| compound | case | theory | net spin on the atom (in its Voronoi cell) [electrons] | net p spin on the atom (in its PAW sphere) [electrons] |
|---|---|---|---|---|
| Si | (In$_\text{Si}$–In$_\text{Si}$) defect complex, charge -1, spin 1/2, about D3d symmetry, nucleus: Si with 4 Si at 2.34 to 2.36 Å, 7.55 Å from the atom with the most spin, mean of 6 alike | HSE06 | 0.007 | 0.003 |